First-principles data

Calculations on MgZnSnO4 (Cm, no. 8) with AM05 yield a direction-averaged hole mass m_h (harmonic mean) of 1.765 mₑ. With r2SCAN, we obtain for HgZn3S3Te (P3m1, no. 156) an a of 4.026 Å, a lattice constant c of 13.29 Å, a theoretical density of 5.522 g/cm3 and a nearest-neighbor distance averaged over all atoms of 2.405 Å. With PET-MAD-S 1.6 (machine-learned potential), we obtain for CuGaCl4 (I-4, no. 82) a C44 of 12.95 GPa, a polycrystalline Poisson's ratio ν (Hill average) of 0.237, an isotropic aggregate V_P of 2.616 km s⁻¹, a transverse elastic wave velocity in the polycrystal of 1.536 km s⁻¹ and a Debye temperature Θ_D from the average sound velocity of 173.5 K. Calculations on In4AlP4Sb (Imm2) with PBEsol yield a formation energy per atom of -0.20 eV atom⁻¹. Calculations on Mg2Pb3S3Se2 (Imm2, no. 44) ((001) in-plane biaxial strain of +2%) with LAK yield a computed band gap of 1.48 eV. With LDA, we obtain for SnAu (R-3m, no. 166) a density of states N(E) averaged over approximately E_F ± 0.2 eV of 0.414 states/eV per atom and a Fermi velocity averaged over the Fermi surface of 13.45 10⁵ m/s. Experiment gives NbIr (phase not stated) a band gap of 0 eV (a metal, no gap). Calculations on NbIr (Pnma, no. 62) with vdW-DF-cx yield a computed band gap of 0.00 eV. With PBEsol, we obtain for ordered In0.5Ga0.5As (P3m1, no. 156) a formation energy per atom of -0.22 eV atom⁻¹.